Calculated properties

In2AlAs2Sb (space group I-4m2) | PET-OMat-S (machine-learned potential) | lowest optical-branch frequency at the BZ center (negative for an imaginary mode): 42.39 1/cm
AlN (space group Fm-3m), Pd substituting for Al, 1 in 27 | DFT (PBEsol) | computed largest Eg near the Fermi energy: 2.298 eV | computed gap between the highest occupied and lowest unoccupied levels: 0.000 eV [observed: undoped AlN (wurtzite, P63mc): band gap = 6.28 eV (300 K)]
SrHOBr (010) surface (space group C2/m), film 8.5 angstroms in thickness | DFT (PBEsol) | ionization energy: 5.9 eV
Al2MnWO8 (aluminum manganese tungsten oxide) (space group Cmmm), neutral antisite Mn on the Al sublattice, 48-atom cell, chemical potentials of the pure elements | rMS-RPBEl (remark: doubtful: it includes the strain energy of another functional's geometry) | ΔEf: 3.1 eV
Ba-Al-Sn compound BaAl2Sn2 (space group P4/nmm), (100) face, film 7.6 angstroms in thickness | r2SCAN+SOC | vacuum work function: 3.7 eV
Co-Ni compound CoNi (space group R-3m), (10-11) face, film 8.5 angstroms in thickness | vdW-DF-C09 | average DOS within approximately ±0.2 eV of the Fermi level: 1.224 states/eV per atom | spin polarization P close to the Fermi level: -73.46 % | max. atomic spin moment ms: 1.721 μB
Cr-Pd compound Cr3Pd2 (space group I4/mmm) | HSE06 hybrid DFT | average DOS within approximately ±0.2 eV of the Fermi level: 0.669 states/eV per atom
Zr2TiS2Se4 (space group P3m1), neutral Zr-on-Se antisite (site 2 of 4), 36-atom cell, from the pure elements | PET-MAD-S 1.6+D3(BJ) (machine-learned potential) (remark: doubtful: a label or description may not fit the structure that was computed) | ΔEf: 2.2 eV
Nb4O5 (space group P42/nmc), Se substituting for O (site 1 of 2), 1 in 20 | SevenNet-0 (machine-learned potential) | substitutional energy: 4.9 eV
Cs2NaLi3As2 (cesium sodium lithium arsenide) (space group Pm), Sr on the Na site, 1 in every 4 substituted | DFT (PBEsol) | substitutional energy: 0.0 eV
Sr2La2O5 (space group Cmce) | r2SCAN+D3(BJ)-ATM | atomic volume: 16 Å^3/atom
Ni-Co-Pt compound Ni3Co2Pt (space group Pm) | BEEF-vdW | average DOS within approximately ±0.4 eV of the Fermi level: 1.222 states/eV per atom | spin polarization P close to the Fermi level: -67.63 % | max. atomic spin moment ms: 1.793 μB